Computed values

compound	symmetry	case	theory	remark	CTL (+1/-1) from the valence band edge at +1% strain, [100] uniaxial loading, most favourable orientation [eV]
rhombohedral LaAlO3	R-3c	Sn on Al's site, in its lowest form at each charge	HSE06	rough, as the host's stress is far from linear; it may have changed its form; a charge isn't stable at this strain; not checked against measurements	5.168